[r2SCAN+rVV10] Mn13Fe3 (Amm2), Ni substituting for Fe (next to 2 Fe and 10 Mn), 1 in 6 (remark: doubtful: the cells may be in different spin or electronic states, so their differences needn't come from the stated change): substitution energy = -0.39 eV
[rVV10] 6R-tantalum disulfide (R3m), Mo_Ta (site 1 of 2), substituted fraction x = 1/8: substitution energy = 1.35 eV
[vdW-DF2] cubic Laves phase TiCo2, K substituting for Ti, 1 in 8: substitution energy = 3.98 eV
[PBEsol] zirconium diboride (ZrB₂) (P-3m1), Sc_Zr, substituted fraction x = 1/18: substitution energy = 0.19 eV
[optPBE-vdW] ordered Mg₀.₅Hg₀.₅O (R-3m), Cu_Mg, substituted fraction x = 1/13 (remark: doubtful: it includes the strain energy of another functional's geometry): substitution energy = 5.27 eV
[LDA] ordered Cd₀.₆Zn₀.₄Se₀.₂Te₀.₈ (F222), P_Te (next to 2 Cd and 2 Zn), substituted fraction x = 1/12 (remark: doubtful: it includes the strain energy of another functional's geometry): substitution energy = 1.26 eV
[r2SCAN] CoNi3Ge2Si2 (Amm2), Al substituting for Co, 1 in 4: substitution energy = 1.52 eV
[HSE06] LuScO3 (P63/mmc), La substituting for Sc, 1 in 6 (remark: doubtful: two programs disagree under PBEsol): substitution energy = 1.64 eV